First-principles data

| compound | symmetry | functional | remark | magnetic moment per atom [μ_B/atom] |
|---|---|---|---|---|
| Na4BC11(BH4)2 | C2 | r2SCAN+rVV10 | - | 0.00 |
| InBi | P4/nmm | r2SCAN+rVV10 | - | 0.00 |
| KInMo3O8 | P63mc | r2SCAN | - | 0.00 |
| VSbS3 | R-3 | r2SCAN+rVV10 | the magnetic order is undecided | 0.40 |
| LaF3 | Pnma | r2SCAN | - | 0.00 |
| Ti6Ga2Ge4C3 | C2/c | r2SCAN | - | 0.00 |
| CeRhO3 | Pnma | r2SCAN+U | - | 0.20 |
| chromatite (CaCrO4) | - | r2SCAN+U | - | 0.00 |
| Sc2CuIn | Fm-3m | r2SCAN | - | 0.00 |
| CuBe2AlTe4 | Pmn21 | r2SCAN+rVV10 | - | 0.00 |
| K9Hg5TlTe5 | P1 | r2SCAN+rVV10 | - | 0.00 |
| GaCl3 | Cmce | optB86b-vdW | - | 0.00 |